DFT results

Task: estimate the optB88-vdW//rev-vdW-DF2 result for the decomposition of surface-bound CH3CH2I to surface-bound CH2CH2I and H on Ru(0001) with 9.8 coadsorbed CO per nm² (lateral cell area: 1.02 nm²) (remark: the same calculation in rev-vdW-DF2 missed its lab check on clean surfaces' barriers; only an estimate, as no saddle converged; the clean surface's value is doubtful; further bonds break past the saddle).
Answer: transition-state destabilization relative to the clean surface, both energies referenced to the gas (positive = less stable) 1.20 eV

Task: estimate the r²SCAN+rVV10//rev-vdW-DF2 result for the reaction RuCl2(CO)3* → RuCl(CO)3* + Cl* on Ru/Si-terminated CsCl-type RuSi(110) precovered with 4.1 I per nm² (0.97 nm² cell) (remark: the same calculation in rev-vdW-DF2 missed its lab check on clean surfaces' barriers; it binds differently on the clean surface).
Answer: transition-state destabilization relative to the clean surface, both energies referenced to the gas (positive = less stable) 2.04 eV